Computed values

At the DFT (r2SCAN) level, TmIrSn in P-62m shows a ⟨ε_2^inter⟩ (800–2500 nm) of 23.